Calculated properties

Q: What does LDA give for Ge<sub>2</sub>HfTiO<sub>6</sub> (Fm-3m) (remark: doubtful)?
A: The hole mass (harmonic mean over directions) is 1.515 m_e.

Task: estimate the revPBE+D3(BJ) result for GaBP2 (P-4m2) (remark: doubtful: it includes the strain energy of another functional's geometry).
Answer: formation energy -0.20 eV/atom